{"formula": "interstitial O near the interface of SiO2 on 4H-SiC(11-20)", "case": "0.8 Å into the amorphous SiO2 from interface 1, bonded to 2 Si at charge +1, bonded to 2 Si at charge -2", "xc": "hybrid DFT (HSE06)", "remark": "one site in one model; its rebonding leaves an atom further out short of a bond; the defect moves or rebonds away from this site; not converged with the cell's size; its depth differs with its charge; this method missed its lab check", "(-1/-2) charge transition level above the VBM of 4H-SiC [eV]": 1.66, "-1/-2 charge-transition level with respect to the 4H-SiC CBM, positive below it [eV]": 1.48, "ε(-1/-2) − E_VBM, a-SiO2 [eV]": 3.96, "separation between the amorphous SiO2 conduction-band edge and the -1/-2 trap level, EC − Et [eV]": 3.51}